Relaxed structures from a DFT study of these cases:
- B on C's site with added H near the interface of SiO2 on 4H-SiC(11-20)
- B on C's site near the interface of SiO2 on 4H-SiC(11-20)

They can include metastable forms and reference structures, such as a clean host or a free molecule. Learned potentials proposed many of the starting structures, and made any amorphous part.

A periodic cell (BC79H4O57Si106, charge +2, net moment 1 μB), relaxed in HSE06:
247
Lattice="10.6618 0 0 0 10.0772 0 0.455 0.5969 26.1351" pbc="T T T"
C 8.098 2.098 0.529
Si 2.811 0.147 0.614
C 2.841 2.067 0.564
C 4.561 7.068 0.648
Si 8.12 0.202 0.732
Si 4.577 5.18 0.708
C 10.064 7.209 0.74
Si 6.353 7.609 0.665
C 1.093 9.502 0.745
C 6.419 9.51 0.651
Si 1.036 2.623 0.756
Si 6.331 2.718 0.768
C 0.945 4.518 0.765
C 6.341 4.587 0.82
Si 9.933 5.34 0.772
Si 1.189 7.657 0.876
Si 9.032 2.714 2.12
Si 5.462 0.131 2.174
Si 0.14 0.158 2.209
Si 3.711 2.653 2.164
C 3.698 4.536 2.231
C 7.288 7.093 2.219
Si 3.733 7.699 2.232
Si 9.062 7.757 2.224
C 3.688 9.602 2.185
C 9.032 9.642 2.232
C 0.133 2.041 2.251
C 5.471 2.019 2.256
C 9.04 4.604 2.257
Si 1.926 5.146 2.266
Si 7.264 5.211 2.297
C 2.002 7.014 2.356
Si 2.816 0.151 3.722
Si 8.145 0.178 3.746
C 2.808 2.042 3.724
C 8.15 2.07 3.71
Si 6.398 7.714 3.749
C 1.046 9.591 3.747
C 6.377 9.597 3.727
Si 1.029 2.663 3.77
Si 6.369 2.665 3.765
C 1.034 4.543 3.799
C 6.367 4.554 3.804
Si 4.598 5.182 3.758
Si 9.93 5.195 3.782
C 4.633 7.08 3.758
C 9.936 7.095 3.77
Si 1.054 7.702 3.792
Si 0.153 0.149 5.276
Si 5.485 0.147 5.262
C 0.148 2.037 5.306
C 5.484 2.039 5.304
Si 3.707 2.664 5.261
Si 9.039 2.672 5.264
C 3.71 4.554 5.301
C 9.04 4.558 5.313
Si 1.937 5.183 5.301
Si 7.267 5.187 5.311
C 1.947 7.077 5.314
C 7.277 7.082 5.297
Si 3.72 7.705 5.272
Si 9.045 7.713 5.287
C 3.712 9.593 5.265
C 9.037 9.603 5.284
C 2.822 2.042 6.813
C 8.151 2.042 6.82
Si 1.044 2.663 6.824
Si 6.377 2.664 6.825
C 1.049 4.549 6.84
Si 4.61 5.184 6.82
Si 9.938 5.185 6.825
C 4.613 7.077 6.817
C 9.94 7.08 6.828
Si 1.052 7.706 6.811
Si 6.384 7.706 6.813
C 1.048 9.594 6.821
C 6.38 9.592 6.81
Si 2.824 10.225 6.786
Si 8.152 10.228 6.806
C 6.38 4.552 6.851
Si 3.719 2.669 8.334
Si 9.045 2.661 8.348
Si 1.946 5.179 8.349
C 1.945 7.074 8.338
Si 3.716 7.705 8.319
Si 9.041 7.703 8.339
C 3.718 9.591 8.328
C 9.045 9.59 8.349
Si 0.153 10.226 8.342
Si 5.496 10.221 8.334
C 0.156 2.037 8.375
C 5.492 2.038 8.378
C 9.051 4.548 8.367
C 3.725 4.556 8.375
Si 7.28 5.181 8.361
C 7.274 7.074 8.363
Si 1.029 7.704 9.822
Si 2.814 10.242 9.822
C 8.162 2.033 9.91
C 2.824 2.055 9.875
Si 1.042 2.655 9.902
Si 6.39 2.656 9.902
C 1.061 4.539 9.895
C 6.402 4.545 9.92
Si 4.636 5.176 9.89
Si 9.948 5.175 9.876
C 4.636 7.066 9.883
C 9.923 7.07 9.883
Si 6.406 7.703 9.887
C 1.05 9.592 9.887
C 6.395 9.587 9.881
Si 8.172 10.216 9.873
C 1.93 7.064 11.305
Si 3.646 7.77 11.255
C 3.711 9.623 11.336
Si 3.72 2.609 11.413
Si 9.056 2.654 11.432
C 9.079 4.543 11.433
Si 1.963 5.17 11.397
Si 7.301 5.167 11.436
Si 9.084 7.7 11.424
C 9.069 9.582 11.417
Si 5.502 10.216 11.394
Si 10.844 10.198 11.44
C 5.502 2.032 11.464
C 10.821 2.016 11.479
C 3.753 4.558 11.462
C 7.27 7.06 11.47
C 2.803 1.927 12.898
Si 10.021 5.18 12.917
Si 1.216 7.671 12.902
C 6.409 9.596 12.92
Si 2.855 10.113 12.928
Si 8.165 10.207 12.924
C 8.156 2.035 13.003
Si 1.079 2.633 12.999
Si 6.381 2.6 13.031
C 1.138 4.52 12.961
C 6.447 4.543 13.025
Si 4.646 4.887 13.04
C 10.05 7.062 12.966
Si 6.377 7.724 12.985
C 1.082 9.538 13.023
B 4.074 7.671 13.311
C 2.726 6.918 13.928
C 3.929 9.173 14.176
Si 3.634 2.417 14.433
Si 2.211 5.206 14.357
Si 9.068 7.714 14.401
C 9.055 9.54 14.414
C 5.415 1.905 14.549
Si 9.072 2.714 14.453
C 9.138 4.633 14.481
Si 7.342 5.254 14.531
Si 5.517 10.089 14.488
Si 10.774 10.179 14.523
C 10.812 2.006 14.57
C 3.829 4.294 14.583
C 7.306 7.115 14.552
H 8.533 9.894 15.311
Si 3.405 7.879 15.359
H 2.948 1.889 15.632
O 1.186 5.27 15.637
Si 10.246 5.288 15.831
O 10.086 7.068 15.781
O 6.263 9.426 15.79
O 0.482 2.499 15.913
O 5.551 2.533 15.855
O 6.464 4.903 15.857
O 8.601 2.379 15.998
Si 5.052 4.114 16.025
O 4.785 7.293 16.035
O 0.482 9.528 16.006
Si 6.347 7.804 16.057
O 2.257 7.827 16.47
Si 0.68 8.047 16.6
Si 9.866 2.825 16.944
O 9.886 4.47 17.169
O 4.324 4.491 17.387
O 7.107 7.496 17.445
O 0.406 7.504 18.056
O 9.862 2.113 18.352
Si 4.311 4.382 19.009
Si 7.054 8.119 18.971
O 5.543 8.721 19.024
O 8.359 9.093 19.069
O 2.816 8.215 19.168
O 3.848 2.905 19.367
Si 1.241 7.942 19.413
O 5.82 4.606 19.506
O 3.772 10.493 19.587
O 7.723 2.844 19.696
O 3.317 5.458 19.675
O 0.399 9.278 19.741
Si 9.226 2.316 19.845
Si 4.131 8.955 19.791
O 7.246 7.122 20.204
Si 9.505 9.461 20.182
Si 3.234 1.741 20.278
O 1.631 1.917 20.29
O 1.128 6.709 20.434
O 9.246 0.904 20.585
Si 6.763 3.811 20.556
O 10.135 3.296 20.729
Si 2.312 5.714 20.937
Si 0.923 2.93 21.337
O 7.667 4.87 21.343
O 4.313 8.548 21.335
O 1.72 4.323 21.437
O 9.424 8.566 21.484
O 5.871 3.049 21.628
Si 7.18 6.366 21.636
O 3.667 1.779 21.826
O 3.073 6.402 22.174
O 5.659 6.419 22.156
Si 4.364 7.337 22.411
Si 4.982 2.19 22.649
O 0.938 2.244 22.804
O 8.115 6.923 22.823
Si 8.864 8.341 22.96
O 5.807 0.889 23.066
O 7.809 9.479 23.331
O 8.025 1.995 23.95
O 4.416 7.932 23.897
Si 7.096 0.666 24.008
O 4.571 3.004 23.968
O 10.107 8.288 23.99
O 10.018 3.728 24.067
Si 0.833 3.089 24.179
O 2.207 3.967 24.337
O 7.585 4.534 24.457
Si 8.621 3.268 24.758
Si 3.644 3.668 25.097
Si 3.966 8.348 25.378
Si 10.309 8.979 25.426
O 4.301 5.097 25.534
Si 7.78 5.772 25.511
O 7.463 7.395 25.483
O 0.981 9.939 25.539
O 3.869 9.98 25.478
O 6.433 10.535 25.485
O 9.159 10.111 25.555
O 0.753 2.424 25.653
H 5.998 2.904 25.741
O 9.387 5.632 25.679
O 2.484 7.729 25.696
H 1.924 5.512 26.028

A periodic cell (BC79H4O57Si106, charge +2, net moment 1 μB), relaxed in HSE06:
247
Lattice="10.6618 0 0 0 10.0772 0 0.455 0.5969 26.1351" pbc="T T T"
C 8.097 2.102 0.528
Si 2.808 0.151 0.616
C 2.837 2.07 0.568
C 4.558 7.072 0.645
C 6.417 9.512 0.648
Si 8.118 0.205 0.73
Si 4.574 5.183 0.708
C 10.062 7.212 0.736
Si 6.35 7.612 0.663
C 1.09 9.506 0.745
Si 1.032 2.626 0.758
Si 6.329 2.721 0.769
C 0.943 4.521 0.765
C 6.339 4.59 0.819
Si 9.93 5.343 0.772
Si 1.187 7.661 0.872
Si 9.029 2.718 2.121
Si 5.458 0.135 2.173
Si 0.137 0.162 2.21
Si 3.708 2.657 2.167
C 3.695 4.54 2.231
C 7.285 7.096 2.217
Si 3.73 7.703 2.229
Si 9.059 7.76 2.221
C 3.684 9.606 2.188
C 9.028 9.646 2.231
C 0.129 2.045 2.253
C 5.468 2.023 2.257
C 9.037 4.607 2.257
Si 1.924 5.149 2.266
Si 7.261 5.214 2.297
C 1.998 7.018 2.352
Si 2.812 0.155 3.727
Si 8.141 0.182 3.746
C 2.806 2.046 3.727
C 8.146 2.074 3.71
Si 6.394 7.718 3.748
C 1.042 9.595 3.748
C 6.372 9.601 3.728
Si 1.026 2.667 3.772
Si 6.365 2.669 3.767
C 1.031 4.547 3.799
C 6.363 4.557 3.805
Si 4.594 5.186 3.759
Si 9.927 5.199 3.782
C 4.629 7.085 3.755
C 9.932 7.099 3.767
Si 1.05 7.706 3.789
Si 0.149 0.153 5.278
Si 5.48 0.152 5.266
C 0.145 2.042 5.308
C 5.481 2.043 5.307
Si 3.704 2.669 5.265
Si 9.036 2.676 5.265
C 3.707 4.558 5.302
C 9.037 4.562 5.313
Si 1.934 5.188 5.302
Si 7.264 5.191 5.311
C 1.943 7.081 5.308
C 7.273 7.086 5.295
Si 3.716 7.709 5.27
Si 9.041 7.717 5.284
C 3.707 9.597 5.273
C 9.033 9.607 5.286
C 2.82 2.047 6.819
C 8.148 2.046 6.821
Si 1.042 2.668 6.826
Si 6.374 2.668 6.829
C 1.047 4.553 6.841
Si 4.606 5.189 6.823
Si 9.936 5.188 6.824
C 4.607 7.083 6.81
C 9.936 7.084 6.823
Si 1.048 7.71 6.805
Si 6.377 7.709 6.809
C 1.042 9.598 6.823
C 6.373 9.596 6.816
Si 2.818 10.231 6.798
Si 8.147 10.232 6.808
C 6.377 4.556 6.852
Si 3.715 2.674 8.343
Si 9.043 2.664 8.35
C 1.941 7.08 8.325
Si 3.714 7.71 8.317
Si 9.034 7.706 8.331
C 3.71 9.598 8.347
Si 0.148 10.233 8.345
Si 5.487 10.226 8.342
C 0.154 2.043 8.378
C 5.49 2.042 8.383
C 9.049 4.55 8.367
C 3.725 4.561 8.38
Si 1.946 5.185 8.35
Si 7.278 5.183 8.364
C 7.27 7.077 8.356
C 9.038 9.593 8.353
Si 1.022 7.713 9.803
C 8.16 2.033 9.911
C 2.827 2.059 9.888
Si 1.047 2.66 9.905
Si 6.386 2.657 9.909
C 1.064 4.543 9.899
C 6.402 4.547 9.924
Si 4.634 5.19 9.901
Si 9.951 5.173 9.874
C 4.631 7.079 9.86
C 9.918 7.069 9.869
Si 6.392 7.706 9.869
C 1.039 9.6 9.892
C 6.383 9.589 9.896
Si 2.811 10.246 9.856
Si 8.159 10.219 9.876
C 1.917 7.08 11.267
Si 3.665 7.766 11.279
Si 3.725 2.644 11.423
Si 9.058 2.646 11.433
C 9.087 4.537 11.435
Si 7.305 5.145 11.444
Si 1.978 5.181 11.396
C 7.276 7.049 11.446
Si 9.095 7.697 11.407
C 3.7 9.615 11.39
C 9.048 9.576 11.425
Si 5.477 10.218 11.408
Si 10.831 10.204 11.444
C 5.503 2.032 11.478
C 10.823 2.021 11.483
C 3.765 4.57 11.472
C 2.803 1.969 12.902
Si 10.029 5.178 12.916
C 10.055 7.061 12.948
Si 1.214 7.678 12.856
Si 8.151 10.19 12.941
C 8.158 2.007 13.002
Si 6.401 2.618 13.031
Si 1.082 2.651 13.003
C 1.146 4.537 12.973
C 6.483 4.505 13.031
B 4.07 6.88 13.024
Si 6.489 7.712 12.96
C 1.068 9.546 13.023
C 6.34 9.561 12.958
Si 2.821 10.179 12.951
Si 4.696 4.976 13.112
C 2.727 6.87 13.836
Si 9.072 2.699 14.45
Si 2.211 5.178 14.409
Si 9.097 7.704 14.39
C 3.793 9.521 14.414
C 9.054 9.529 14.423
Si 3.646 2.422 14.451
C 9.149 4.621 14.482
Si 7.356 5.232 14.522
C 7.329 7.105 14.527
Si 10.773 10.182 14.525
C 5.453 1.954 14.564
C 10.815 2.007 14.573
C 3.824 4.27 14.617
Si 5.517 10.159 14.558
Si 3.449 7.907 15.215
H 8.537 9.871 15.326
H 2.977 1.827 15.631
O 1.179 5.249 15.677
Si 10.239 5.268 15.841
O 10.085 7.057 15.764
O 6.3 9.438 15.805
O 0.475 2.499 15.918
O 5.593 2.57 15.871
O 6.462 4.944 15.854
O 4.816 7.321 15.887
O 8.596 2.364 15.993
Si 5.054 4.137 16.034
Si 6.377 7.811 16.025
O 0.488 9.521 16.004
O 2.263 7.773 16.286
Si 0.711 8.026 16.547
Si 9.854 2.815 16.946
O 9.858 4.459 17.178
O 4.346 4.525 17.406
O 7.094 7.476 17.428
O 0.491 7.466 18.004
O 9.853 2.099 18.351
Si 4.333 4.385 19.022
Si 7.064 8.105 18.957
O 5.564 8.731 19.013
O 8.382 9.061 19.043
O 2.849 8.219 19.105
O 3.856 2.908 19.365
Si 1.28 7.931 19.373
O 5.844 4.595 19.516
O 3.784 10.494 19.587
O 7.724 2.817 19.725
O 3.35 5.463 19.7
O 0.413 9.253 19.689
Si 9.231 2.293 19.85
Si 4.147 8.955 19.773
O 7.247 7.113 20.194
Si 9.528 9.434 20.158
Si 3.246 1.743 20.277
O 1.641 1.913 20.291
O 1.166 6.721 20.418
O 9.264 0.873 20.571
Si 6.777 3.804 20.575
O 10.137 3.276 20.732
Si 2.327 5.713 20.946
Si 0.929 2.925 21.337
O 7.683 4.871 21.349
O 4.303 8.528 21.313
O 1.716 4.325 21.428
O 9.456 8.545 21.466
Si 7.186 6.365 21.633
O 5.875 3.063 21.652
O 3.676 1.781 21.824
O 3.077 6.392 22.195
O 5.665 6.421 22.155
Si 4.367 7.335 22.41
Si 4.986 2.187 22.659
O 0.946 2.244 22.806
O 8.119 6.934 22.815
Si 8.882 8.346 22.944
O 5.814 0.884 23.061
O 7.833 9.495 23.302
O 8.026 2.001 23.949
O 4.419 7.947 23.89
Si 7.107 0.665 24
O 4.568 2.991 23.98
O 10.115 8.294 23.983
O 10.019 3.73 24.064
Si 0.834 3.092 24.18
O 2.208 3.969 24.337
O 7.585 4.538 24.455
Si 8.622 3.273 24.757
Si 3.641 3.668 25.102
Si 3.966 8.356 25.374
Si 10.307 8.984 25.423
O 4.3 5.098 25.533
Si 7.778 5.776 25.511
O 7.461 7.399 25.48
O 0.977 9.946 25.539
O 3.869 9.987 25.48
O 6.438 10.524 25.475
O 9.154 10.112 25.551
O 0.751 2.428 25.655
H 5.998 2.901 25.742
O 9.386 5.634 25.678
O 2.483 7.736 25.69
H 1.921 5.515 26.028

A periodic cell (BC79H4O57Si106, net moment 1 μB), relaxed in HSE06:
247
Lattice="10.6618 0 0 0 10.0772 0 0.455 0.5969 26.1351" pbc="T T T"
C 8.088 2.092 0.533
Si 2.802 0.139 0.624
C 2.83 2.06 0.566
C 4.55 7.061 0.649
Si 8.109 0.194 0.743
Si 4.566 5.173 0.717
C 10.054 7.202 0.743
Si 6.343 7.602 0.672
C 6.408 9.503 0.655
Si 1.024 2.614 0.761
Si 6.32 2.711 0.777
C 0.934 4.51 0.767
C 6.331 4.58 0.824
Si 9.921 5.332 0.783
C 1.083 9.495 0.751
Si 1.18 7.649 0.882
Si 9.021 2.705 2.133
Si 0.13 0.148 2.221
Si 5.451 0.122 2.186
Si 3.699 2.644 2.174
C 3.687 4.527 2.23
C 7.278 7.085 2.22
Si 3.723 7.69 2.239
Si 9.052 7.748 2.234
C 3.677 9.594 2.189
C 9.021 9.634 2.236
C 0.121 2.032 2.251
C 5.46 2.01 2.259
C 9.029 4.596 2.26
Si 1.915 5.136 2.274
Si 7.253 5.202 2.308
C 1.991 7.005 2.355
Si 2.805 0.14 3.738
C 2.797 2.031 3.723
C 8.138 2.06 3.711
C 1.035 9.581 3.75
C 6.365 9.588 3.732
Si 8.134 0.168 3.76
Si 1.018 2.652 3.78
Si 6.357 2.655 3.778
C 1.023 4.532 3.798
C 6.356 4.544 3.806
Si 4.586 5.172 3.767
Si 9.919 5.185 3.793
C 4.622 7.071 3.753
C 9.925 7.085 3.77
Si 1.043 7.691 3.802
Si 6.388 7.704 3.762
Si 0.143 0.137 5.292
Si 5.474 0.135 5.282
C 0.137 2.026 5.305
C 5.473 2.028 5.306
Si 3.696 2.652 5.273
Si 9.027 2.661 5.278
C 3.699 4.541 5.295
C 9.029 4.547 5.313
Si 1.926 5.171 5.311
Si 7.255 5.176 5.325
C 1.935 7.065 5.31
C 7.266 7.071 5.298
Si 3.711 7.692 5.282
Si 9.034 7.702 5.301
C 3.7 9.581 5.271
C 9.025 9.592 5.288
C 2.811 2.025 6.809
C 8.14 2.031 6.82
Si 1.035 2.649 6.836
Si 6.365 2.652 6.842
C 1.038 4.536 6.835
Si 4.597 5.171 6.829
Si 9.928 5.174 6.837
C 4.599 7.064 6.803
C 9.928 7.07 6.826
Si 1.042 7.691 6.823
Si 6.369 7.691 6.831
C 1.036 9.58 6.823
C 6.367 9.58 6.819
Si 2.814 10.209 6.813
Si 8.14 10.215 6.825
C 6.37 4.541 6.851
Si 3.705 2.648 8.348
C 1.932 7.06 8.329
Si 3.712 7.682 8.334
C 3.707 9.571 8.341
C 0.146 2.023 8.373
C 5.484 2.024 8.38
Si 9.036 2.651 8.362
C 3.715 4.535 8.359
C 9.041 4.537 8.364
Si 1.939 5.166 8.358
Si 7.268 5.171 8.379
C 7.263 7.065 8.365
Si 9.027 7.691 8.354
C 9.033 9.58 8.354
Si 0.145 10.212 8.362
Si 5.482 10.205 8.364
C 4.623 7.049 9.836
Si 1.021 7.687 9.836
C 2.815 2.012 9.866
C 8.156 2.024 9.909
Si 1.046 2.639 9.908
Si 6.38 2.647 9.922
C 1.053 4.524 9.885
C 6.398 4.535 9.919
Si 4.619 5.159 9.897
Si 9.944 5.168 9.883
C 9.906 7.061 9.88
Si 6.381 7.683 9.912
C 1.036 9.576 9.893
C 6.379 9.574 9.9
Si 2.816 10.202 9.874
Si 8.154 10.205 9.894
C 1.928 7.047 11.276
Si 3.703 7.673 11.34
Si 3.716 2.618 11.397
Si 9.055 2.652 11.439
C 3.742 4.486 11.415
C 9.078 4.543 11.427
Si 1.984 5.158 11.389
Si 9.054 7.69 11.435
C 3.707 9.57 11.385
C 9.051 9.576 11.426
Si 5.48 10.202 11.437
C 5.499 2.021 11.467
C 10.819 2.014 11.476
Si 7.288 5.171 11.457
C 7.24 7.068 11.497
Si 10.832 10.191 11.453
C 2.802 1.953 12.879
Si 10.032 5.189 12.908
Si 1.257 7.668 12.877
Si 8.139 10.206 12.941
C 8.163 2.028 12.996
Si 6.395 2.642 13.026
Si 1.091 2.653 12.995
C 1.143 4.533 12.959
C 6.463 4.518 13.014
Si 4.653 5.062 12.991
C 10.064 7.069 12.953
C 1.08 9.544 13.013
C 6.377 9.612 12.969
Si 2.849 10.154 12.959
B 4.316 6.997 13.061
Si 6.263 7.72 13.052
C 2.754 6.942 13.893
Si 3.651 2.451 14.413
Si 9.074 2.722 14.434
Si 2.238 5.232 14.361
Si 9.08 7.723 14.382
C 3.809 9.547 14.432
C 9.068 9.548 14.413
C 3.829 4.302 14.55
C 9.145 4.639 14.471
Si 7.337 5.275 14.501
Si 5.522 10.181 14.548
Si 10.784 10.184 14.507
C 5.453 1.976 14.555
C 10.817 2.012 14.56
C 7.347 7.133 14.557
Si 3.472 7.927 15.219
H 8.548 9.889 15.315
H 2.973 1.892 15.604
O 1.199 5.261 15.645
O 6.46 4.961 15.845
Si 10.26 5.3 15.806
O 10.128 7.076 15.761
O 6.316 9.467 15.807
O 0.488 2.498 15.912
O 5.569 2.606 15.862
O 8.604 2.389 15.989
Si 5.037 4.179 15.967
O 4.817 7.358 16
Si 6.379 7.834 16.022
O 0.506 9.536 15.992
O 2.326 7.838 16.386
Si 0.759 8.041 16.529
Si 9.87 2.848 16.915
O 9.891 4.487 17.158
O 4.341 4.541 17.373
O 7.108 7.521 17.446
O 0.479 7.522 18.007
O 9.862 2.144 18.339
Si 4.331 4.404 18.971
Si 7.08 8.141 18.951
O 5.585 8.774 19.066
O 8.39 9.109 19.073
O 2.862 8.222 19.161
O 3.863 2.929 19.356
Si 1.28 7.951 19.361
O 5.832 4.613 19.513
O 3.774 10.515 19.589
O 7.724 2.831 19.725
O 3.344 5.468 19.676
O 0.435 9.277 19.732
Si 9.242 2.33 19.826
Si 4.155 8.981 19.788
O 7.273 7.137 20.189
Si 9.546 9.475 20.168
Si 3.243 1.771 20.261
O 1.639 1.948 20.282
O 1.153 6.727 20.403
O 9.3 0.921 20.575
Si 6.768 3.819 20.56
O 10.137 3.322 20.721
Si 2.328 5.733 20.916
Si 0.926 2.959 21.324
O 7.671 4.883 21.345
O 4.313 8.582 21.344
O 1.723 4.351 21.436
O 9.454 8.599 21.488
Si 7.191 6.385 21.614
O 5.883 3.07 21.652
O 3.671 1.804 21.814
O 5.671 6.453 22.144
O 3.083 6.418 22.163
Si 4.369 7.36 22.401
Si 4.982 2.201 22.649
O 0.937 2.267 22.792
O 8.128 6.938 22.803
Si 8.873 8.356 22.949
O 5.802 0.895 23.067
O 7.807 9.485 23.326
O 4.411 7.935 23.899
Si 7.09 0.666 24.011
O 8.02 1.994 23.955
O 4.561 2.999 23.975
O 10.102 8.292 23.994
O 10.01 3.727 24.072
Si 0.829 3.095 24.177
O 2.202 3.971 24.338
O 7.58 4.532 24.46
Si 8.614 3.265 24.769
Si 3.635 3.663 25.106
Si 3.958 8.344 25.382
Si 10.297 8.975 25.436
O 4.294 5.092 25.535
Si 7.769 5.767 25.52
O 7.451 7.389 25.483
O 0.968 9.936 25.544
O 3.858 9.976 25.483
O 6.426 10.527 25.485
O 0.75 2.42 25.646
O 9.147 10.106 25.56
H 5.993 2.902 25.744
O 9.378 5.629 25.683
O 2.473 7.727 25.693
H 1.911 5.506 26.03

A periodic cell (BC79H4O57Si106, net moment 1 μB), relaxed in HSE06:
247
Lattice="10.6618 0 0 0 10.0772 0 0.455 0.5969 26.1351" pbc="T T T"
C 8.109 2.12 0.536
Si 2.811 0.159 0.621
C 2.834 2.081 0.589
C 6.425 9.528 0.633
Si 8.127 0.219 0.73
Si 4.581 5.193 0.719
C 4.562 7.083 0.652
C 10.064 7.228 0.749
Si 6.355 7.628 0.672
C 1.09 9.52 0.75
Si 1.034 2.643 0.778
Si 6.339 2.736 0.776
C 0.948 4.539 0.784
C 6.347 4.606 0.827
Si 9.935 5.36 0.792
Si 1.188 7.677 0.894
Si 9.034 2.737 2.14
Si 0.142 0.18 2.222
Si 5.464 0.155 2.168
Si 3.711 2.675 2.183
C 3.7 4.559 2.24
C 7.288 7.116 2.225
Si 3.735 7.721 2.243
Si 9.063 7.78 2.237
C 3.69 9.624 2.187
C 9.032 9.667 2.233
C 5.473 2.044 2.261
C 0.132 2.064 2.268
C 9.042 4.628 2.272
Si 1.928 5.17 2.289
Si 7.266 5.234 2.313
C 2.002 7.04 2.373
Si 2.818 0.178 3.734
C 2.81 2.07 3.735
C 8.15 2.098 3.719
C 6.377 9.626 3.722
Si 8.146 0.206 3.757
Si 1.03 2.691 3.793
Si 6.368 2.693 3.779
C 1.036 4.572 3.818
C 6.368 4.582 3.813
Si 4.598 5.21 3.777
Si 9.931 5.224 3.805
C 4.633 7.109 3.766
C 9.936 7.124 3.78
Si 1.056 7.73 3.82
Si 6.399 7.742 3.763
C 1.047 9.619 3.755
Si 0.155 0.18 5.297
Si 5.487 0.179 5.272
C 0.148 2.071 5.322
C 5.483 2.072 5.309
Si 3.706 2.697 5.281
Si 9.038 2.705 5.285
C 3.71 4.587 5.312
C 9.04 4.592 5.327
Si 1.936 5.216 5.334
Si 7.266 5.22 5.331
C 1.946 7.111 5.341
C 7.277 7.116 5.304
Si 3.722 7.737 5.294
Si 9.047 7.746 5.309
C 3.712 9.625 5.265
C 9.038 9.637 5.289
Si 2.827 0.184 6.8
Si 8.155 0.187 6.823
C 2.82 2.079 6.819
C 8.15 2.08 6.827
Si 6.374 2.701 6.843
Si 4.605 5.224 6.845
C 4.611 7.117 6.826
C 9.94 7.119 6.842
Si 6.384 7.742 6.833
C 1.049 9.631 6.831
C 6.382 9.63 6.809
Si 1.043 2.701 6.853
C 1.048 4.59 6.866
C 6.378 4.59 6.86
Si 9.936 5.223 6.853
Si 1.054 7.742 6.86
C 3.72 9.635 8.318
Si 5.496 10.262 8.345
C 0.154 2.081 8.395
C 5.488 2.08 8.38
Si 3.712 2.715 8.354
Si 9.042 2.704 8.371
C 3.72 4.598 8.384
C 9.047 4.592 8.382
Si 1.943 5.224 8.397
Si 7.273 5.224 8.387
C 1.946 7.119 8.392
C 7.272 7.117 8.371
Si 3.722 7.744 8.356
Si 9.046 7.744 8.369
C 9.048 9.632 8.353
Si 0.158 10.265 8.368
Si 2.822 10.296 9.825
C 2.817 2.11 9.878
C 8.156 2.078 9.911
Si 1.042 2.712 9.937
Si 6.38 2.703 9.919
C 1.055 4.596 9.936
C 6.389 4.592 9.927
Si 4.615 5.226 9.922
Si 9.942 5.226 9.909
C 4.617 7.111 9.887
C 9.94 7.118 9.894
Si 1.045 7.748 9.916
Si 6.392 7.742 9.911
C 1.06 9.641 9.895
C 6.398 9.63 9.875
Si 8.174 10.259 9.891
C 3.71 9.672 11.291
Si 3.709 2.688 11.431
Si 9.046 2.706 11.446
C 9.064 4.589 11.444
C 1.917 7.118 11.449
C 7.31 7.109 11.441
Si 9.093 7.742 11.441
Si 3.66 7.789 11.351
C 9.094 9.631 11.409
Si 5.503 10.261 11.396
C 5.484 2.083 11.456
C 10.816 2.081 11.503
C 3.732 4.614 11.483
Si 1.952 5.229 11.471
Si 7.285 5.22 11.458
Si 10.858 10.256 11.452
C 2.786 1.973 12.898
C 6.488 9.682 12.886
Si 2.865 10.133 12.885
Si 8.209 10.262 12.928
C 8.134 2.082 12.979
Si 6.351 2.683 13.02
C 1.121 4.602 13.039
C 6.383 4.611 13.02
Si 9.987 5.221 12.959
C 9.994 7.102 12.976
Si 6.503 7.794 12.987
C 1.074 9.599 13.004
Si 1.066 2.694 13.057
Si 4.591 5.199 13.068
Si 1.119 7.724 13.054
B 4.544 7.665 13.083
C 4.053 9.099 13.948
Si 3.597 2.544 14.414
Si 9.028 2.724 14.437
C 9.062 9.55 14.424
Si 5.54 10.12 14.422
C 5.362 1.965 14.523
C 9.072 4.602 14.471
Si 7.322 5.287 14.502
C 7.344 7.143 14.527
Si 9.084 7.692 14.494
Si 10.776 10.193 14.513
C 10.771 2.015 14.6
C 3.745 4.46 14.603
Si 2.012 5.287 14.607
C 1.992 7.152 14.67
Si 3.569 8.013 15.272
H 8.559 9.938 15.317
H 2.901 2.025 15.612
O 5.487 2.606 15.83
O 0.985 4.936 15.819
O 6.459 4.94 15.847
O 9.816 6.913 15.8
O 6.223 9.431 15.757
Si 10.06 5.279 15.905
O 4.858 7.192 15.872
O 0.577 9.459 15.9
O 8.491 2.324 15.952
O 0.366 2.387 15.999
Si 5.021 4.204 15.989
Si 6.379 7.8 15.981
Si 1.384 8.095 16.24
O 2.88 8.708 16.564
Si 9.715 2.782 16.941
O 9.618 4.404 17.206
O 4.356 4.508 17.413
O 7.067 7.502 17.42
O 1.014 7.294 17.598
O 9.712 2.065 18.355
Si 7.077 8.106 18.934
Si 4.435 4.276 19.001
Si 1.417 7.712 19.112
O 5.629 8.819 19.056
O 8.413 9.021 19.068
O 3 8.007 19.234
O 3.941 2.799 19.34
O 5.973 4.425 19.448
O 0.445 8.961 19.446
O 3.667 10.4 19.58
O 3.511 5.328 19.783
Si 4.2 8.92 19.799
Si 9.274 2.177 19.904
O 7.725 2.572 20.026
O 1.175 6.481 20.137
Si 9.661 9.293 20.08
O 7.21 7.084 20.17
Si 3.259 1.688 20.261
O 1.665 1.919 20.297
O 9.553 0.742 20.546
Si 6.81 3.735 20.645
O 10.155 3.226 20.752
Si 2.364 5.659 20.874
Si 0.956 2.916 21.351
O 7.698 4.866 21.355
O 9.598 8.454 21.439
O 4.43 8.582 21.364
O 1.754 4.306 21.475
Si 7.16 6.357 21.611
O 3.71 1.713 21.809
O 5.8 3.188 21.752
O 3.016 6.494 22.097
O 5.638 6.378 22.157
Si 4.362 7.34 22.392
Si 4.977 2.175 22.675
O 0.972 2.244 22.832
O 8.081 6.979 22.783
Si 8.931 8.345 22.888
O 5.877 0.906 23.032
O 7.931 9.55 23.224
O 4.394 7.904 23.9
Si 7.166 0.672 23.972
O 8.063 2.024 23.956
O 4.517 2.903 24.028
O 10.115 8.278 23.992
O 10.039 3.759 24.073
Si 0.85 3.11 24.19
O 2.214 4 24.361
O 7.602 4.559 24.462
Si 8.643 3.298 24.769
Si 3.638 3.664 25.128
Si 3.965 8.355 25.378
Si 10.309 8.986 25.424
O 6.472 10.504 25.436
O 4.324 5.088 25.54
Si 7.785 5.794 25.523
O 7.467 7.415 25.486
O 0.976 9.955 25.543
O 3.873 9.99 25.482
O 9.159 10.121 25.548
O 0.758 2.448 25.666
H 6.018 2.908 25.744
O 9.393 5.65 25.694
O 2.482 7.746 25.712
H 1.927 5.532 26.047
